Simulation summary

According to HSE, the Al_Hf–Si_Hf complex in o-HfO₂ [Pca2₁] (charge 0, spin 1/2, about C1 symmetry, nucleus: Hf with 7 O at 2.05 to 2.41 Å, 2.41 Å from the atom with the most spin) (remark: a lower, rearranged state exists; the electron may be partly the host's own; the isotropic part lacks core polarization) has a smallest-magnitude principal value of the ¹⁷⁷Hf hyperfine tensor of -8.83 MHz, a principal component of A(¹⁷⁷Hf) with the second-largest magnitude of -9.07 MHz and a ¹⁷⁷Hf A-tensor eigenvalue of largest magnitude of -10.4 MHz.